Computed values

Crystal  Symmetry  experimental value  Functional  Aggregate shear modulus [GPa]  E (polycrystalline average) [GPa]  Poisson coefficient ν in the isotropic approximation  Stiffness matrix element C11 [GPa]  Stiffness matrix element C12 [GPa]  Stiffness matrix element C13 [GPa]
bixbyite In2O3  Ia-3, #206  In2O3 (phase not stated): Young's modulus = 160.03 GPa (film, 298 K, crystallised by plasma bombardment at -800 V bias, on glass, 30 nm indentation depth, nanoindentation)  r2SCAN0  71.2  190  0.331  279  141  141
hydroxyl topaz (Al2SiO4(OH)2)  Pnma, #62  -  B3LYP  105  258  0.223  344  81.4  118